Calculated properties

We ran transition-state theory on r2SCAN+rVV10 (no better than guessing on published processes) on the initial uptake of bis(cyclopentadienyl)dimethylhafnium with no inhibitor on clean (0001) surface of ruthenium in comparison with amorphous HfO2 bearing 6.7 OH per square nanometer (precursor at 10 Pa) (remark: this method missed its lab check on sticking probabilities; first steps on ideal surfaces, not a film's selectivity; one patch of a glass that a learned potential made; this approach missed its lab check on selectivity; uptake on Ru(0001) may be too high) and found that its log10 of the uptake rate on Ru(0001) over that on HfO2 (150 °C) is 1.8, its log10 of the uptake rate on Ru(0001) over that on HfO2 (250 °C) is 2.7 and its log10 of the uptake rate on Ru(0001) over that on HfO2 (350 °C) is 3.3.